Relaxed structures from a DFT study of a Ga vacancy near the interface of Al2O3 on In0.5Ga0.5As(110)

They can include metastable forms and reference structures, such as a clean host or a free molecule. Learned potentials proposed many of the starting structures, and made any amorphous part.

A periodic cell (Al60As54Ga29H4In24O90, charge -2, net moment 1 μB), relaxed in r2SCAN:
261
Lattice="11.849 0 0 0 12.4576 0 0.4713 -0.3127 30.4117" pbc="T T T"
As 1.612 4.229 0.194
As 1.583 8.365 0.19
As 7.306 8.435 0.162
As 1.615 0.118 0.316
As 7.578 4.407 0.452
Ga 3.031 6.316 0.517
Ga 8.791 6.586 0.634
As 7.801 0.069 0.715
Ga 9.073 2.365 0.658
Ga 8.876 10.206 0.675
Ga 2.752 2.217 0.912
Ga 2.681 10.427 0.861
H 8.688 0.172 1.938
In 0.177 4.264 2.407
In 0.194 8.358 2.427
In 0.077 0.083 2.466
In 5.984 4.328 2.546
As 10.357 6.331 2.534
In 6.007 8.354 2.453
In 5.923 0.048 2.572
As 4.342 6.339 2.625
As 4.375 10.417 2.626
As 10.39 10.395 2.609
As 4.444 2.199 2.659
As 10.414 2.215 2.728
As 1.65 0.081 4.622
As 7.574 0.077 4.647
As 7.606 4.24 4.622
As 1.663 4.259 4.61
Ga 8.979 6.32 4.627
As 1.66 8.376 4.621
As 7.584 8.382 4.582
Ga 8.96 10.455 4.642
Ga 3.018 2.169 4.704
Ga 8.967 2.156 4.717
Ga 3.048 6.323 4.694
Ga 3.011 10.458 4.696
In 5.995 0.068 6.737
In 11.929 0.073 6.729
In 5.998 4.229 6.703
In 11.917 4.226 6.697
As 4.403 6.302 6.746
As 10.311 6.3 6.719
In 6.013 8.373 6.697
In 11.908 8.377 6.692
As 4.397 10.448 6.736
As 10.319 10.46 6.71
As 4.392 2.148 6.765
As 10.322 2.144 6.785
As 1.641 0.066 8.843
As 7.581 0.053 8.822
Ga 3.012 2.143 8.835
Ga 8.912 2.14 8.806
As 1.645 4.215 8.802
As 7.58 4.221 8.8
Ga 3.027 6.294 8.798
Ga 8.963 6.295 8.812
As 1.653 8.368 8.777
As 7.602 8.38 8.791
Ga 3.026 10.445 8.799
Ga 8.976 10.45 8.787
As 4.428 6.293 10.828
In 5.945 0.068 10.875
As 4.352 2.121 10.916
As 10.291 2.127 10.866
In 5.97 4.175 10.871
As 10.345 6.265 10.879
In 6.016 8.373 10.897
In 11.937 8.362 10.892
As 4.369 10.438 10.861
As 10.32 10.438 10.854
In 11.953 0.042 11.002
In 11.966 4.2 10.955
Ga 3.067 6.261 12.873
Ga 2.986 10.498 12.93
Ga 8.941 10.452 12.917
As 7.533 0.094 12.962
Ga 2.996 2.089 13.021
As 9.076 2.104 13.034
As 7.583 4.149 12.966
As 1.715 4.209 13.021
Ga 9.033 6.237 12.993
As 7.621 8.308 12.975
As 1.701 8.356 12.951
As 1.517 0.096 13.201
As 4.553 10.455 14.832
As 4.393 6.183 14.948
As 10.322 10.611 14.893
In 11.857 3.718 15.023
As 10.515 6.125 14.981
In 5.968 8.264 15.037
In 11.848 8.47 14.968
As 4.414 2.046 15.138
In 6.025 4.088 15.181
In 6.201 0.062 15.325
In 11.443 0.721 15.275
Ga 2.588 6.416 16.634
Ga 3.022 10.341 16.716
As 8.086 3.707 16.827
As 1.584 -0.097 16.924
Ga 9 5.973 16.916
Ga 8.88 10.265 16.874
Ga 2.797 2.015 17.04
As 7.575 8.032 17.132
As 1.41 8.482 17.117
Ga 9.9 1.376 17.346
As 1.507 4.243 17.297
As 7.724 -0.07 17.446
H 3.988 10.451 17.97
H 7.396 3.692 18.188
O 3.581 6.585 18.28
O 10.318 9.938 18.266
O 10.926 2.717 18.494
O 10.004 5.443 18.85
O 3.449 1.384 18.923
O 10.478 0.405 19.085
O 5.001 3.99 19.109
Al 11.379 4.354 19.072
Al 11.007 11.254 19.2
Al 2.145 0.087 19.267
Al 3.769 5.191 19.321
Al 3.867 7.764 19.547
Al 7.052 8.361 19.576
O 5.164 8.949 19.555
Al 9.748 9.024 19.694
O 8.061 9.787 19.689
O 0.806 11.1 19.735
O 8.778 7.575 19.836
Al 11.219 1.763 20.004
Al 4.055 2.616 20.006
O 6.291 11.473 20.087
O 2.809 3.999 20.247
Al 9.025 5.942 20.219
O 1.142 1.273 20.298
O 2.315 8.292 20.348
Al 4.869 10.53 20.316
O 3.22 11.208 20.259
O 5.965 2.229 20.413
Al 6.261 3.946 20.36
O 0.747 5.632 20.421
O 7.365 5.309 20.498
O 4.522 6.401 20.474
Al 1.907 10.036 20.532
Al 6.337 0.599 20.741
O 11.296 8.46 20.658
O 10.979 3.541 20.764
O 10.085 10.665 20.759
Al 8.114 11.115 20.762
Al 0.808 7.322 20.892
O 8.068 0.443 21.113
O 6.703 7.863 21.358
Al 1.681 4.531 21.492
Al 5.933 6.241 21.564
O 10.692 1.116 21.708
O 3.583 2.072 21.696
Al 1.897 1.702 21.816
O 5.466 4.422 21.896
O 9.831 5.864 21.864
Al 11.194 9.873 21.965
O 5.278 0.336 22.077
O 4.996 10.101 22.095
Al 9.029 1.329 22.239
Al 10.221 4.134 22.244
O 1.205 9.885 22.151
O 7.783 10.39 22.391
O 1.168 3.117 22.536
Al 6.472 9.166 22.522
O 8.759 3.065 22.608
O 2.64 5.356 22.721
O 0.585 7.009 22.709
O 1.439 0.418 22.978
Al 4.856 1.889 23.006
Al 10.642 7.078 22.99
Al 11.491 0.345 23.078
O 5.202 6.518 23.141
O 10.433 8.806 23.175
Al 4.785 11.525 23.23
Al 4.346 4.943 23.323
O 11.056 11.163 23.299
O 8.956 0.359 23.722
O 11.147 4.31 23.722
Al 1.992 9.585 23.71
O 2.912 8.097 23.816
O 6.476 1.883 23.901
Al 1.979 6.54 23.907
Al 7.982 11.299 23.935
Al 7.613 3.223 24.111
O 4.305 3.34 24.053
O 3.239 10.808 24.128
O 4.116 0.65 24.159
O 6.157 8.651 24.16
O 6.288 11.606 24.184
Al 0.485 2.916 24.305
O 11.198 1.477 24.391
Al 4.547 7.562 24.386
Al 2.373 0.496 24.499
O 6.933 4.683 24.633
O 10.144 6.634 24.614
Al 10.74 9.961 24.601
O 3.625 5.944 24.906
O 0.707 9.578 24.894
O 8.896 10.196 24.949
O 2.087 2.17 24.962
Al 6.022 0.571 25.295
Al 9.505 1.204 25.254
Al 11.251 5.258 25.262
O 8.839 2.856 25.35
O 0.93 6.315 25.383
Al 3.714 2.721 25.589
O 12.107 3.768 25.857
Al 6.576 8.427 25.876
O 7.739 0.411 25.982
Al 3.361 10.963 25.972
O 2.089 12.187 26.041
O 7.544 6.932 26.052
Al 9.294 6.951 26.147
O 4.859 8.059 26.111
O 5.034 1.733 26.344
Al 6.868 5.237 26.268
O 4.975 11.41 26.288
O 10.809 10.256 26.39
Al 3.802 5.527 26.639
O 2.999 3.915 26.747
O 2.58 9.586 26.744
Al 0.717 9.822 26.742
O 10.225 5.58 26.762
Al 8.988 10.022 26.77
O 10.077 1.364 26.909
O 7.15 9.738 26.893
O 5.393 5.328 27.077
Al 1.207 6.724 27.132
Al 9.009 2.984 27.168
Al 1.323 3.582 27.261
O 9.469 8.297 27.259
O 2.923 6.877 27.435
O 7.764 4.262 27.463
Al 3.778 8.475 27.493
O 12.167 8.175 27.56
Al 5.794 10.673 27.679
Al 7.971 0.294 27.76
O 0.966 1.898 27.82
Al 1.776 0.219 27.868
O 0.659 11.233 27.93
O 9.086 11.377 27.939
O 0.751 5.198 27.951
Al 4.984 1.139 28.095
O 3.436 0.43 28.228
O 6.314 -0.187 28.297
Al 11.098 1.751 28.312
O 8.027 1.963 28.292
O 10.427 3.438 28.313
Al 10.864 5.139 28.365
O 4.765 9.515 28.441
Al 10.678 8.18 28.607
Al 10.818 11.316 28.626
Al 6.928 3.307 28.836
O 5.417 2.524 29.019
O 10.485 6.547 29.345
O 10.94 0.418 29.358
O 10.585 9.728 29.457
H 4.586 6.006 29.79

A periodic cell (Al60As54Ga29H4In24O90, charge -2, net moment 1 μB), relaxed in r2SCAN:
261
Lattice="11.849 0 0 0 12.4576 0 0.4713 -0.3127 30.4117" pbc="T T T"
As 1.613 4.073 0.146
As 1.588 8.179 0.194
As 7.355 8.257 0.159
As 1.594 12.359 0.315
As 7.817 4.164 0.435
Ga 3.054 6.137 0.486
Ga 9.068 1.915 0.62
Ga 8.9 6.467 0.667
Ga 8.918 10.048 0.707
Ga 2.712 10.234 0.824
As 7.709 12.289 0.775
Ga 2.704 2.022 0.851
H 8.499 12.311 2.067
In 0.181 4.081 2.361
In 0.234 8.177 2.446
In 6.036 8.155 2.446
In 6.075 4.115 2.472
In 0.12 12.3 2.496
As 10.446 1.982 2.623
As 4.41 2.06 2.597
As 4.394 6.114 2.573
As 10.402 6.158 2.577
As 4.372 10.192 2.611
As 10.393 10.192 2.647
In 5.803 12.342 2.672
Ga 8.943 1.937 4.633
As 1.639 4.043 4.576
As 7.594 4.02 4.606
Ga 8.973 6.097 4.646
As 1.684 8.143 4.625
As 7.568 8.154 4.591
As 1.675 12.315 4.617
Ga 3.009 1.974 4.681
Ga 3.072 6.078 4.656
Ga 3.018 10.226 4.698
Ga 8.93 10.229 4.661
As 7.539 12.317 4.655
As 4.362 1.923 6.744
As 10.288 1.906 6.689
In 5.989 3.985 6.712
In 11.89 3.982 6.675
As 4.377 6.051 6.734
As 10.284 6.056 6.732
In 5.974 8.129 6.701
In 11.874 8.135 6.667
As 4.381 10.217 6.738
As 10.284 10.223 6.713
In 11.895 12.3 6.683
In 5.973 12.306 6.776
Ga 2.964 1.896 8.819
Ga 9.01 1.881 8.839
As 7.564 3.934 8.79
As 1.586 3.963 8.795
Ga 2.961 6.026 8.78
Ga 8.899 6.024 8.824
As 1.593 8.112 8.759
As 7.553 8.114 8.789
Ga 2.959 10.187 8.78
Ga 8.896 10.217 8.787
As 1.599 12.272 8.783
As 7.549 12.295 8.833
In 11.763 -0.102 10.823
As 4.336 5.988 10.827
In 11.801 8.1 10.824
As 4.35 10.16 10.803
As 10.225 10.2 10.848
As 4.332 1.85 10.881
In 11.781 3.821 10.869
In 5.962 3.905 10.887
As 10.251 5.987 10.897
In 5.925 8.067 10.868
As 10.072 1.875 11.024
In 5.965 12.234 10.967
Ga 8.695 10.257 12.838
As 1.636 12.199 12.84
Ga 8.795 5.948 12.942
Ga 2.949 5.957 12.872
As 1.597 8.047 12.854
Ga 2.992 10.103 12.858
As 7.576 -0.037 12.964
Ga 2.958 1.852 12.969
As 1.567 3.906 12.967
As 7.486 3.891 12.99
As 7.486 8.061 12.967
As 10.201 1.875 14.582
In 11.736 8.072 14.835
As 10.186 10.145 14.774
In 11.727 12.264 14.765
As 4.351 10.074 14.925
In 5.846 3.887 15.05
As 10.234 5.939 14.974
As 4.21 5.968 14.998
As 4.278 1.779 15.123
In 11.816 3.842 15.087
In 5.918 7.974 15.085
In 6.036 12.141 15.076
Ga 8.931 1.46 16.538
Ga 2.739 9.805 16.73
Ga 2.508 6.274 16.778
As 7.757 3.693 16.946
Ga 8.911 10.084 16.871
As 1.599 12.077 16.858
Ga 2.688 1.981 17.026
Ga 8.945 5.877 17.081
As 1.012 8.129 17.111
As 7.535 7.92 17.219
As 7.532 12.123 17.273
As 1.266 4.09 17.386
H 3.592 9.525 18.091
O 10.443 9.924 18.162
H 7.041 3.548 18.273
O 3.52 6.67 18.32
Al 11.572 11.279 18.348
O 10.691 0.21 18.752
O 3.43 1.484 18.806
O 9.879 5.481 18.924
O 4.706 4.274 19.234
Al 11.189 4.297 19.215
Al 2.259 0.132 19.253
O 10.474 2.775 19.408
Al 3.962 8.012 19.404
Al 7.161 8.556 19.636
O 5.339 9.157 19.572
O 8.133 10.009 19.579
O 0.953 11.141 19.629
Al 3.37 5.47 19.673
Al 9.89 9.286 19.741
Al 11.243 1.336 19.897
Al 3.965 2.759 19.947
O 8.9 7.811 19.905
O 6.375 11.705 20.07
O 3.374 11.413 20.219
O 1.21 1.237 20.266
O 5.972 2.422 20.257
O 2.575 3.888 20.319
Al 6.113 4.179 20.295
Al 8.959 6.159 20.301
O 2.513 8.619 20.345
O 1.713 6.118 20.377
Al 5.014 10.71 20.366
O 7.279 5.524 20.476
O 4.504 6.686 20.515
Al 2.054 10.267 20.591
Al 6.458 0.834 20.713
O 11.461 8.631 20.68
Al 8.265 11.272 20.758
Al 1.079 7.622 20.933
O 10.041 10.721 20.901
O 8.201 0.644 21.029
O 11.587 4.519 20.989
O 6.775 8.039 21.411
Al 1.499 4.666 21.517
O 3.664 2.107 21.649
Al 5.906 6.446 21.565
O 10.825 1.178 21.673
Al 1.948 1.85 21.76
O 5.41 4.576 21.894
O 9.738 6.09 21.963
Al 11.258 10.039 21.968
O 5.51 0.557 22.129
O 5.067 10.316 22.138
Al 9.172 1.51 22.164
O 1.292 10.079 22.175
Al 10.373 4.43 22.284
O 7.786 10.592 22.4
O 1.184 3.144 22.621
O 8.969 3.256 22.559
Al 6.523 9.338 22.564
O 0.635 7.123 22.696
O 2.577 5.37 22.828
O 1.555 0.532 22.964
Al 4.929 2.09 22.971
Al 10.698 7.26 23.011
Al 11.624 0.479 23.082
O 5.213 6.65 23.172
O 10.531 8.974 23.215
Al 4.312 5.082 23.315
O 11.143 11.325 23.344
Al 4.906 11.749 23.263
O 9.007 0.558 23.674
Al 2.054 9.748 23.73
O 11.243 4.498 23.787
O 2.941 8.238 23.835
O 6.594 2.147 23.887
Al 2.009 6.659 23.935
Al 8.055 11.484 23.927
O 4.205 0.828 24.126
Al 7.801 3.439 24.058
O 4.371 3.488 24.074
O 3.298 10.977 24.149
O 6.188 8.804 24.192
Al 0.575 3.043 24.343
O 6.369 11.815 24.282
O 11.282 1.61 24.384
Al 4.577 7.702 24.418
Al 2.476 0.605 24.487
O 7.152 4.894 24.606
Al 10.811 10.117 24.614
O 10.241 6.817 24.662
O 3.652 6.1 24.938
O 0.799 9.761 24.942
O 2.164 2.263 25.031
O 8.948 10.387 24.968
Al 6.226 0.898 25.211
Al 9.618 1.354 25.215
O 8.97 3.012 25.333
Al 11.334 5.419 25.311
O 0.992 6.479 25.445
Al 3.782 2.845 25.597
O 12.187 3.901 25.904
Al 6.619 8.577 25.903
O 7.865 0.613 25.965
Al 3.377 11.026 25.982
O 2.154 -0.157 26.055
O 7.609 7.095 26.088
O 4.895 8.215 26.147
Al 6.968 5.381 26.248
Al 9.362 7.102 26.175
O 5.122 1.837 26.327
O 10.849 10.338 26.395
O 4.958 11.373 26.388
Al 3.869 5.662 26.651
O 3.087 4.038 26.776
O 10.277 5.711 26.794
Al 0.728 9.979 26.793
Al 9.059 10.15 26.791
O 10.196 1.491 26.879
O 2.585 9.726 26.875
O 7.223 9.861 26.948
O 5.475 5.447 27.02
Al 9.092 3.109 27.145
Al 1.28 6.876 27.19
Al 1.415 3.717 27.297
O 9.521 8.425 27.323
O 7.826 4.362 27.457
O 3.001 7.001 27.485
O 12.222 8.321 27.623
Al 3.834 8.607 27.551
Al 8.007 0.402 27.727
Al 5.831 10.741 27.743
Al 1.843 0.37 27.803
O 1.024 2.015 27.839
O 0.828 5.329 27.99
O 0.568 11.511 27.958
O 9.157 11.527 27.973
Al 5.044 1.239 28.073
O 6.371 -0.083 28.287
O 3.459 0.636 28.297
Al 11.167 1.908 28.265
O 8.137 2.051 28.271
O 10.485 3.56 28.345
Al 10.939 5.261 28.378
O 4.846 9.564 28.568
Al 10.734 8.295 28.652
Al 7.024 3.378 28.814
Al 10.798 11.524 28.794
O 5.51 2.622 28.983
O 10.564 6.646 29.386
O 10.746 0.751 29.512
O 10.63 9.86 29.512
H 4.589 5.83 29.743

A periodic cell (Al60As54Ga29H4In24O90, charge -1), relaxed in r2SCAN:
261
Lattice="11.849 0 0 0 12.4576 0 0.4713 -0.3127 30.4117" pbc="T T T"
As 1.673 4.101 0.116
As 1.636 8.209 0.17
As 7.373 8.245 0.176
As 1.656 12.416 0.281
As 7.827 4.138 0.444
Ga 3.111 6.171 0.471
Ga 9.075 1.893 0.66
Ga 8.909 6.445 0.683
Ga 8.942 10.017 0.737
Ga 2.785 2.073 0.849
Ga 2.752 10.271 0.797
As 7.73 12.267 0.791
H 8.534 12.285 2.076
In 0.243 4.101 2.342
In 0.291 8.194 2.437
In 6.124 4.141 2.518
In 6.071 8.181 2.469
In 0.179 12.33 2.469
As 10.501 2.005 2.622
As 4.468 2.087 2.614
As 4.438 6.138 2.569
As 10.456 6.171 2.562
As 4.412 10.224 2.594
As 10.458 10.215 2.637
In 5.853 12.364 2.708
As 1.701 4.079 4.566
As 7.673 4.065 4.63
As 1.747 8.177 4.621
As 7.649 8.194 4.582
As 1.746 12.355 4.586
Ga 3.075 2.016 4.695
Ga 9.015 1.977 4.652
Ga 3.135 6.112 4.659
Ga 9.055 6.139 4.652
Ga 3.081 10.262 4.691
Ga 9.008 10.271 4.666
As 7.614 12.358 4.671
As 4.458 1.982 6.748
As 10.367 1.961 6.707
In 0.123 4.031 6.676
As 4.467 6.101 6.723
As 10.376 6.112 6.736
In 0.118 8.191 6.687
In 6.067 8.176 6.694
As 4.478 10.263 6.715
As 10.375 10.278 6.711
In 0.129 12.36 6.653
In 6.088 4.041 6.755
In 6.059 12.36 6.799
As 1.747 12.337 8.709
Ga 3.088 1.978 8.834
As 1.689 4.031 8.787
As 7.659 4.007 8.842
Ga 3.067 6.088 8.771
Ga 9.002 6.092 8.832
As 1.712 8.18 8.772
As 7.658 8.18 8.774
Ga 3.087 10.253 8.769
Ga 8.994 10.285 8.787
As 7.651 -0.092 8.851
Ga 9.099 1.957 8.869
In 11.879 -0.013 10.676
In 11.863 3.912 10.839
As 4.461 6.036 10.801
In 6.012 8.13 10.827
In 11.916 8.184 10.834
As 4.504 10.265 10.789
As 10.34 10.274 10.843
As 4.471 1.951 10.911
As 10.349 6.084 10.917
In 6.118 -0.107 11.021
As 10.21 1.93 11.039
In 6.143 4.002 11.029
As 1.792 12.316 12.705
Ga 3.084 6.102 12.832
Ga 3.145 10.237 12.828
Ga 8.722 10.288 12.772
As 1.715 4.025 12.905
Ga 8.846 6.021 12.939
As 1.724 8.181 12.883
As 7.817 0.079 12.973
Ga 3.121 1.984 13.003
As 7.533 8.136 12.954
As 7.784 3.843 13.061
In 11.662 11.994 14.289
As 10.126 10.028 14.781
In 11.896 8.132 14.906
As 4.484 10.454 14.929
In 6.069 4.075 15.015
As 10.363 5.995 15.008
As 4.353 6.129 14.953
In 5.911 8.218 15.04
In 6.33 -0.009 15.131
As 4.485 1.989 15.134
In 0.293 4.073 15.088
As 11.227 1.648 15.669
Ga 2.651 10.498 16.527
Ga 2.647 6.573 16.64
As 1.211 0.391 16.777
Ga 8.888 10.241 16.906
Ga 2.848 2.198 16.972
As 7.959 3.703 16.996
Ga 8.996 5.922 17.056
As 1.304 8.555 17.147
As 7.55 8.006 17.159
As 7.758 -0.076 17.397
As 1.566 4.405 17.39
Ga 9.651 1.605 17.508
H 3.068 11.359 17.88
O 3.596 6.704 18.292
O 10.324 9.999 18.267
H 7.281 3.728 18.369
O 10.854 2.856 18.59
O 3.394 1.466 18.829
O 9.981 5.532 18.923
O 10.463 0.512 19.076
O 4.93 4.078 19.102
Al 2.13 0.135 19.161
Al 11.386 4.476 19.165
Al 10.991 11.352 19.171
Al 3.699 5.281 19.323
O 5.095 9.099 19.515
Al 3.851 7.862 19.576
Al 7.04 8.449 19.573
O 0.839 11.181 19.584
Al 9.746 9.106 19.706
O 8.055 9.876 19.675
O 8.766 7.673 19.904
Al 11.243 1.839 20.023
Al 4.004 2.681 19.963
O 6.276 11.562 20.091
O 1.15 1.311 20.284
Al 6.215 4.026 20.327
O 2.752 4.061 20.254
Al 8.981 6.036 20.282
O 2.289 8.389 20.348
O 3.218 11.291 20.287
O 5.928 2.3 20.36
O 0.731 5.729 20.416
Al 4.859 10.627 20.389
O 7.316 5.404 20.522
O 4.465 6.484 20.498
Al 1.884 10.138 20.506
Al 6.331 0.692 20.744
O 11.291 8.554 20.657
O 10.097 10.761 20.741
Al 8.094 11.206 20.747
O 11.092 3.644 20.847
Al 0.797 7.415 20.907
O 8.065 0.537 21.097
O 6.635 7.961 21.336
Al 1.622 4.579 21.509
Al 5.896 6.314 21.561
O 10.699 1.188 21.706
O 3.583 2.111 21.655
Al 1.901 1.736 21.809
O 5.421 4.482 21.881
O 9.814 5.931 21.906
Al 11.167 9.951 21.969
O 5.298 0.416 22.094
O 1.177 10.002 22.126
O 4.994 10.184 22.139
Al 9.035 1.402 22.232
Al 10.241 4.211 22.284
O 7.776 10.475 22.383
Al 6.474 9.241 22.538
O 1.199 3.146 22.575
O 8.781 3.139 22.611
O 2.593 5.427 22.723
O 0.57 7.103 22.719
O 1.44 0.464 22.986
Al 4.844 1.978 22.99
Al 10.632 7.151 23.022
Al 11.495 0.412 23.08
O 5.186 6.581 23.146
O 10.41 8.878 23.173
Al 4.303 5.016 23.304
O 11.025 11.237 23.298
Al 4.784 11.616 23.258
O 8.949 0.435 23.713
O 11.178 4.389 23.75
Al 1.97 9.674 23.689
O 2.9 8.188 23.807
O 6.477 1.978 23.894
Al 1.966 6.625 23.919
Al 7.979 11.373 23.939
O 4.284 3.414 24.045
Al 7.632 3.305 24.11
O 3.212 10.901 24.136
O 4.115 0.734 24.157
O 6.168 8.707 24.168
O 6.286 11.688 24.207
Al 0.508 2.974 24.333
O 11.203 1.546 24.389
Al 4.536 7.64 24.389
Al 2.375 0.533 24.51
O 6.976 4.767 24.642
O 10.154 6.713 24.649
Al 10.723 10.027 24.595
O 3.6 6.03 24.901
O 0.707 9.677 24.894
O 2.09 2.204 24.996
O 8.871 10.261 24.957
Al 9.522 1.268 25.241
Al 6.054 0.688 25.267
Al 11.267 5.328 25.294
O 8.851 2.917 25.353
O 0.926 6.401 25.406
Al 3.716 2.779 25.587
O 12.128 3.83 25.889
Al 6.57 8.502 25.893
O 7.756 0.477 25.968
Al 3.336 10.998 25.982
O 2.069 -0.229 26.062
O 7.548 7.011 26.079
O 4.833 8.177 26.11
Al 9.297 7.024 26.18
O 5.055 1.801 26.335
Al 6.88 5.309 26.279
O 4.941 11.433 26.31
O 10.785 10.302 26.363
Al 3.796 5.603 26.63
O 3.017 3.98 26.746
O 10.218 5.634 26.781
O 2.531 9.68 26.824
Al 0.666 9.937 26.765
Al 8.999 10.088 26.79
O 10.109 1.41 26.889
O 7.153 9.809 26.922
O 5.392 5.434 27.048
Al 9.012 3.049 27.161
Al 1.205 6.817 27.159
Al 1.355 3.656 27.3
O 9.469 8.365 27.303
O 2.925 6.95 27.435
O 7.755 4.307 27.481
Al 3.759 8.55 27.52
O 12.161 8.271 27.584
Al 7.95 0.337 27.737
Al 5.775 10.723 27.694
O 0.967 1.952 27.833
Al 1.782 0.295 27.855
O 0.765 5.272 27.965
O 0.509 11.434 27.959
O 9.099 11.456 27.978
Al 4.994 1.213 28.085
O 3.427 0.558 28.233
O 6.307 -0.128 28.29
Al 11.109 1.84 28.256
O 8.061 1.99 28.275
O 10.43 3.494 28.326
Al 10.881 5.198 28.373
O 4.761 9.565 28.486
Al 10.686 8.244 28.64
Al 10.743 11.466 28.802
Al 6.978 3.324 28.863
O 5.453 2.578 29.021
O 10.536 6.597 29.364
O 10.718 0.689 29.508
O 10.602 9.801 29.501
H 4.651 5.871 29.731
